{"compound": "reactant complex of the gas-phase reaction Hf(N(CH3)2)3Cp + Si(NH2)4 → Hf(NHSi(NH2)3)(N(CH3)2)3 + CpH", "system": "singlet; second reactant: a molecular model of an amino group; surface modeled: silicon nitride", "method": "ωB97X-D3(BJ)", "Hf-C distance (bond that the reaction breaks) [Å]": 2.51, "Hf-C Mayer bond order (bond that the reaction breaks)": 1.66, "H-N distance (bond that the reaction breaks) [Å]": 1.01, "H-N Mayer bond order (bond that the reaction breaks)": 0.90, "Hf-N distance (bond that the reaction forms) [Å]": 3.58, "Hf-N Mayer bond order (bond that the reaction forms)": 0.08}
{"compound": "reactant complex of the gas-phase reaction Hf(CH3O)(MeCp)2(CH3) + SiH3NHSiH3 → Hf(N(SiH3)2)(CH3O)(MeCp)(CH3) + MeCpH", "system": "singlet; second reactant: a molecular model of an imide bridge; surface modeled: silicon nitride; MeCpH: 1-methylcyclopentadiene", "method": "ωB97X-D3(BJ)", "Hf-C distance (bond that the reaction breaks) [Å]": 2.50, "Hf-C Mayer bond order (bond that the reaction breaks)": 1.66, "H-N distance (bond that the reaction breaks) [Å]": 1.02, "H-N Mayer bond order (bond that the reaction breaks)": 0.82, "Hf-N distance (bond that the reaction forms) [Å]": 4.11, "Hf-N Mayer bond order (bond that the reaction forms)": 0.04}
{"compound": "gas-phase reaction Hf(CH3)2Cp2 + cyclo[OSiH2OSiH2] → Hf(OSiH2OSiH2CH3)(CH3)Cp2", "system": "second reactant: a molecular model of a siloxane ring of two Si; surface modeled: silica", "method": "ωB97X-D3(BJ)", "Hf-C distance (reacting bond in the first reactant) [Å]": 2.25, "Hf-C Mayer bond order (reacting bond in the first reactant)": 1.07, "Hirshfeld charge on the Hf in the first reactant [e]": 0.53, "Si-O distance (reacting bond in the second reactant) [Å]": 1.68, "Si-O Mayer bond order (reacting bond in the second reactant)": 1.06, "Hirshfeld charge on the Si at the reaction site in the second reactant [e]": 0.5}
{"compound": "transition state of the gas-phase reaction Hf(CH3)2Cp2 + B(OH)(OSiH3)2 → Hf(OB(OSiH3)2)(CH3)Cp2 + CH4", "system": "singlet path; second reactant: a molecular model of boron's hydroxyl; surface modeled: silica", "method": "ωB97X-D3(BJ)", "Hf-C distance (breaking bond) [Å]": 2.51, "Hf-C Mayer bond order (breaking bond)": 0.71, "H-O distance (breaking bond) [Å]": 1.11, "H-O Mayer bond order (breaking bond)": 0.52, "Hf-O distance (forming bond) [Å]": 2.37, "Hf-O Mayer bond order (forming bond)": 0.29}